DFT results

We ran HSE06@PBE on monoclinic WO3 (P21/c) (+0.8% uniaxial strain along [001]) (remark: doubtful: the cells may differ in a second way, such as a distortion that only some of them made, so their differences needn't come from the stated change) and found that its calculated Eg^dir is 2.736 eV. Experimentally, unstrained WO3 (P21/c) has a smallest direct gap of 3.5 eV (direct optical gap, photoelectrochemical).